Simulation summary

Crystal	Space group	System	Functional	Result
intermetallic Ti<sub>3</sub>Ru	Cmcm	Ni on the Ru site, substitution level 1/8	r2SCAN	lattice parameter a 6.436 Å; lattice constant b 8.941 Å; cell length c 4.320 Å; average distance from the dopant site to its 8 nearest neighbors 2.721 Å; volumetric strain based on volume per atom -0.343 %
tungsten silicide (WSi)	P4/nmm	Bi on the Si site, substitution level 1/16	OFR2	N(E) within ~0.4 eV of E<sub>F</sub> 0.300 states/eV per atom
perovskite HfSrS<sub>3</sub>	Pnma	(100) slab, film thickness 14.1 Å	vdW-DF3-opt1	calculated band gap 1.7 eV
ruthenium arsenide (RuAs<sub>3</sub>)	P-1	-	HSE06	calculated minimum direct band gap 1.581 eV
C14 Laves phase Tc<sub>2</sub>Sc	P6<sub>3</sub>/mmc	Mg on the Sc site, substitution level 1/12	LDA	N(E) within ~0.4 eV of E<sub>F</sub> 0.896 states/eV per atom
zirconium titanium bismuth antimonide (Zr<sub>2</sub>Ti<sub>2</sub>BiSb)	I4mm	(100) slab, film thickness 7.9 Å	LDA	work function 3.7 eV
intermetallic CoCuAl<sub>3</sub>	R3m	(11-20) slab, film thickness 5.5 Å	PBEsol+DMFT	max. long-lived d moment (PM state) 1.144 μ_B; largest instantaneous d-electron local moment 1.650 μ_B; quasiparticle mass enhancement 1/Z 2.345
In<sub>8</sub>P<sub>5</sub>As<sub>3</sub>	P3m1	Si on the P site (site 5 of 5), substitution level 1/15	HSE06	calculated energy of the lowest unoccupied state relative to the highest occupied state 0.000 eV